First-principles data

## Ga<sub>2</sub>Ag<sub>3</sub>Au<sub>3</sub> (P-6m2, hexagonal), same cell size and shape as Au<sub>3</sub>Ag<sub>3</sub>Sn<sub>2</sub>
PW91 results
density of states N(E) averaged over approximately E<sub>F</sub> ± 0.2 eV: 0.411 states/eV per atom

## NbMo3S6Se2 (Pm)
GFN1-xTB (tight binding) results
remark: doubtful: it relaxed to a cell whose proportions differ from the given one's by over 8%
volume per atom: 17.6 Å3/atom

## TiN (Fm-3m, cubic), same cell size and shape as VN
PBEsol results
density of states N(E) averaged over approximately E<sub>F</sub> ± 0.2 eV: 0.352 states/eV per atom
Fermi velocity averaged over the Fermi surface: 8.131 10⁵ m/s

## MgSiO<sub>3</sub> (R32, rhombohedral), -2.4% [1-100] uniaxial strain
HSE06@PBE results
theoretical electronic band gap: 6.90 eV
experiment: unstrained MgSiO3 (enstatite, Pbca): band gap = 8.8 eV (300 K, normal-incidence specular reflectance)

## La<sub>2</sub>MnSe<sub>2</sub>Te<sub>2</sub>, sheet
vdW-DF2 results
ionization energy: 6.15 eV

## MoW<sub>3</sub>S<sub>2</sub>Te<sub>6</sub> (Pm, monoclinic), under 4 GPa
vdW-DF-cx results
volume per atom: 22.1 Å3/atom

## GaAl2 (P-3m1)
LDA results
volume per atom: 16.0 Å3/atom

## Al<sub>4</sub>PAs<sub>3</sub> (Amm2, orthorhombic)
PBE results
static k value: 11.3

## CaMgW2O8 (I-4)
PBEsol results
formation energy from the elements: -2.53 eV per atom

## InCuC<sub>2</sub>O<sub>6</sub> (R-3, rhombohedral), +2.25% (0001) biaxial strain, out-of-plane dimension fixed
SevenNet-l3i5 (machine-learned potential) results
energy difference ΔE with respect to the unstrained lattice: 8.218 meV atom⁻¹
mean in-plane stress (negative in compression): 5.056 GPa

## NbN (P6<sub>3</sub>/mmc, hexagonal), same cell size and shape as HfN
PBEsol results
remark: doubtful
Fermi velocity averaged over the Fermi surface: 4.919 10⁵ m/s

## RuMoSr<sub>2</sub>Ba<sub>2</sub>O<sub>8</sub> (Amm2, orthorhombic), under biaxial strain of +2% in the (001) plane
HSE06 results
theoretical smallest valence-to-conduction band gap at the same k-point: 1.022 eV